First-principles data

| crystal | space group | system | method | remark | result |
|---|---|---|---|---|---|
| Ge | Fd-3m | in shear on (111) along [-1-12], other stresses relaxed | HSE06 on r2SCAN geometries | the same calculation in r2SCAN missed its lab check; a rough estimate, from a coarse k-mesh; in r2SCAN an instability sets in before the peak | ideal shear strength τ$_{max}$ (estimated at the strain where the r2SCAN stress peaks) 9.98 GPa |
| Si | Fd-3m, #227 | ordered alloy formed by replacing 1 out of every 32 Si atoms with Ge, I-43m Si$_{31}$Ge cell, zero net charge, (111)[11-2] shear deformation with all other strains free to relax | RPBE | not checked against measurements; earlier instabilities weren't tested | ideal shear strength (ISS) taken as the first peak in true stress 7.70 GPa; shear strain (engineering) at peak stress 31.5 %; relative change in theoretical shear strength compared with the undoped material -1.3 % |
| AlN | P6$_3$mc, #186 | ordered alloy formed by replacing 1 out of every 2 Al atoms with Sc, wurtzite, charge-neutral AlScN$_2$ cell, space group P3m1, Sc occupying entire (0001) planes, (10-10)[-12-10] shear with all other stress components relaxed | DFT-r2SCAN | not checked against measurements; earlier instabilities weren't tested | ideal shear strength (ISS) taken as the first peak in true stress 8.36 GPa; shear strain (engineering) at peak stress 16.5 %; relative change in theoretical shear strength compared with the undoped material -58.0 % |
| GaN | P63mc | wurtzite structure, in shear on (10-10) along [-12-10], other stresses relaxed | RPBE | the same calculation in r2SCAN missed its lab check | ideal shear strength (ISS) taken as the first peak in true stress 18.6 GPa |